Simulation summary

| crystal | method | distance to the nearest Cu atom (at the easiest hop's saddle) [Å] | height above the clean surface's outermost atom (at the easiest hop's saddle) [Å] | Bader charge (at the easiest hop's saddle) [e] | magnitude of its Hirshfeld spin moment (at the easiest hop's saddle) [μB] |
|---|---|---|---|---|---|
| lone Cu adatom on Cu(111) strained biaxially by −3% | r2SCAN+rVV10 | 2.30 | 1.82 | 0.09 | 0.00 |